Computed values

With r2SCAN on r2SCAN+rVV10 geometries, we obtain for a surface Ru atom (bonded to H, 6 Al and 4 Ru; 0.1 Å above the adsorbate-free surface's top heavy atom) beside reacted EtSH (split into C2H5S (on Ru) and H (on Ru)) on clean RuAl(110) slab (θ = 1.00 nm⁻²) (remark: other products may be lower) a ground-state Bader charge of Ru of -1.67 e and a final-state partial charge on Ru from Bader analysis, including the charge of the core hole of -1.52 e.
With r2SCAN + spin-orbit coupling + Boltzmann transport with a constant relaxation time, we obtain for Pd3Be (Cmcm) (r2SCAN structure, axes a < c < b) (remark: the same calculation in r2SCAN missed its lab check on Hall coefficients for a constant mean free path) an ordinary low-field Hall coefficient R_H for B ∥ a at 295 K (negative for electrons) of -1.66 ×10⁻¹⁰ m³/C, a 295 K ordinary Hall coeff. (low field, B along b, − for electrons, + for holes) of -2.28 ×10⁻¹⁰ m³/C, a low-field ordinary Hall coeff. (295 K, B ∥ c, n-type negative) of -1.52 ×10⁻¹⁰ m³/C and a directionally averaged low-field Hall coefficient R_0 at T = 295 K of -1.82 ×10⁻¹⁰ m³/C.
With ωB97M(2)//PBE0-D3(BJ), we obtain for the gas-phase reaction Sn(OtBu)2 → Sn(OtBu) + OtBu (remark: not checked against measurements) a bond dissociation enthalpy, ΔH_298 of 354.1 kJ mol⁻¹.
With r²SCAN, we obtain for cobalt disilicide (Fm3̄m) (cubic fluorite phase, [111] tensile loading, zero lateral and shear stresses) (remark: the structure may change to another form before the highest stress) a lateral strain in the [11̄0] direction at 9.4% elongation of -2.8 %, a lateral strain in the [11̄0] direction at 10% elongation of -3.0 %, a lateral strain in the [11̄0] direction at 12.5% elongation of -3.5 %, a lateral strain in the [11̄0] direction at 15% elongation of -3.9 %, a lateral strain in the [11̄0] direction at 17.5% elongation of -4.3 % and a lateral strain in the [11̄0] direction at 20% elongation of -4.6 %.
Calculations on the gas-phase dissociative ionization e⁻ + AlCl(NEt2) → AlCl⁺ + NEt2 + 2 e⁻ with r2SCAN-D4//ωB97X-D3(BJ) (remark: not checked against measurements) yield a thermodynamic energy threshold E_thr at 0 K of 10.95 eV.
With rev-vdW-DF2, we obtain for AlCpI adsorbed on Al/Co-terminated CoAl(110) a minimum adsorbate–surface Al–Co distance of 2.42 Å, a shortest adsorbate-surface Al-Al bond length of 2.54 Å, a minimum adsorbate–surface C–Co distance of 2.08 Å, a minimum adsorbate–surface C–Al distance of 2.31 Å, a longest C–C bond in the adsorbed species of 1.52 Å and an intramolecular Al–C bond length of the adsorbed species of 2.17 Å.
With r²SCAN, we obtain for arsenic replacing phosphorus neighboring the phosphorus vacancy in zinc-blende indium phosphide (in the most stable geometry along its diffusion pathway) (remark: a rival form or path lies close; this method missed its lab check) a relaxation volume at charge +1, Fermi level at the top of the valence band of -3.1 Å^3 and a relaxation volume for q = +1, E_F at the CBM of 10.6 Å^3.
Calculations on F-43m SiGe containing 7.3×10²⁰ cm⁻³ of Tl_Si defects (3.12% of Si sites) (ordered alloy, periodically repeated neutral dopants, lattice constants fixed at the undoped r2SCAN values, no SOC) with r²SCAN (remark: the same calculation in HSE06 missed its lab check) yield a calculated band gap change of the undoped host at the same hole concentration in a jellium background of 0.016 eV, an optical mass of the pristine host at the same hole density with compensating jellium of 0.318 mₑ and an unscreened Drude plasma frequency of the pure host with equivalent jellium-compensated hole doping of 1.78 eV.